Calculated properties

Crystal; Space group; System; Functional; Remark; ΔE_sub [eV]
Ga3Al3As3SbP2; P31m, trigonal; Sn_Ga, site fraction 1/9; r²SCAN; doubtful; 1.6
MgRuSn4; I4/mcm; Zn substituting for Mg, 1 in 4; rVV10; doubtful: it includes the strain energy of another functional's geometry; 0.5
half-Heusler TaRuSb; -; Ir_Ru, site fraction 1/8; r²SCAN; doubtful: it includes the strain energy of another functional's geometry; 0.3
YSc4GaN6 (yttrium scandium gallium nitride); P2/m, monoclinic; O_N (site 2 of 4), site fraction 1/12; revPBE; doubtful: it includes the strain energy of another functional's geometry; -3.2
Li-Ag compound LiAg2; P-3m1, trigonal; Cd_Li, site fraction 1/9; PET-OMat-S (machine-learned potential); -; 0.0
GeSc2Te4; I-4m2; Ga substituting for Ge, 1 in 5; GGA-PBEsol; -; -0.1
zinc-blende aluminum nitride; -; In_Al, site fraction 1/27; PET-OMat-S (machine-learned potential); -; 3.6
GaAl4Sb5 (gallium aluminum antimonide); Cm, monoclinic; Te_Sb (next to 4 Al), site fraction 1/15; GGA-PBEsol; -; 0.5
Ca2SrMgSi2; P21/c; La substituting for Ca (8-fold site), 1 in 8; GGA-PBE; -; -0.1
TaNbN2 (tantalum niobium nitride); P-6, hexagonal; C_N (next to 2 Nb and 3 Ta), site fraction 1/18; PET-OMAD-S (machine-learned potential); -; 2.0
GeSi9; I-4; B substituting for Si (site 1 of 3), 1 in 27; r²SCAN; -; 0.9
ZrSeF2; P4/mmm, tetragonal; Nb_Zr, site fraction 1/8; MACE-MPA-0 (machine-learned potential); -; 3.1
chromium(VI) oxide; Ama2, orthorhombic; F_O (site 3 of 3), site fraction 1/24; r²SCAN+rVV10; doubtful; -0.3
TaNbO5; P2/m; P substituting for O (next to 2 Nb), 1 in 20; DFT-LDA; doubtful: it includes the strain energy of another functional's geometry; 7.6
Hf2VTiSi4 (hafnium vanadium titanium silicide); Pm, monoclinic; W_V, site fraction 1/4; PET-OMat-S (machine-learned potential); -; 0.6
marcasite-type ruthenium diphosphide; -; Mn_Ru, site fraction 1/8; SevenNet-0 (machine-learned potential); -; 0.4
Ag-Zn-Sn compound Ag3Zn3Sn2; Pmm2, orthorhombic; Cd_Sn (site 2 of 2), site fraction 1/8; MACE-MPA-0 (machine-learned potential); doubtful: it relaxed to a cell whose proportions differ from the given one's by over 8%; -0.3
Ca4In4SbAs3; R3m, rhombohedral; P_Sb, site fraction 1/4; PET-MAD-S 1.6 (machine-learned potential); -; -0.3
HfSnGe2O8; I-4, tetragonal; Al_Ge (site 1 of 2), site fraction 1/8; GGA-PBE; -; -1.3
SnSi3C4; P-43m; Al substituting for Sn, 1 in 8; PBE+D3(BJ); doubtful: it includes the strain energy of another functional's geometry; -1.2
Sc3Ta3Al2N2 (scandium tantalum aluminum nitride); Amm2, orthorhombic; Zn_Al (11-fold site), site fraction 1/6; GGA-PBEsol; -; 0.3
MgAl2O4; R3m; Sn substituting for Al (4-fold site), 1 in 8; GGA-PBEsol; doubtful; 4.8
zinc-blende aluminium phosphide; -; Mg_Al, site fraction 1/16; PET-OMAD-S+D3(BJ) (machine-learned potential); -; 1.0
Ga2AlAs2Sb; Pmn21; Ge substituting for Sb, 1 in 4; PBE+D3(BJ); doubtful: it includes the strain energy of another functional's geometry; 0.5